With PBEsol, we obtain for the band of the C-C stretch of CH2 bonded to two C (mixed with the rock of CH2 bonded to two C; wag of CH2 bonded to two C; the highest in wavenumber of 4 such; one mode per cell) at the reacting site after the step O-H* + Ir(EtCp)(cod) → O-Ir(cod)* + EtCpH (cod = 1,5-cyclooctadiene) on Q³ α-cristobalite SiO₂(101) surface (4.9 SiOH nm⁻²) (1.6 nm² per periodic cell) (remark: another conformer than in r2SCAN+rVV10; the product may have lower forms) a mean length of the stretching bonds of 1.522 Å.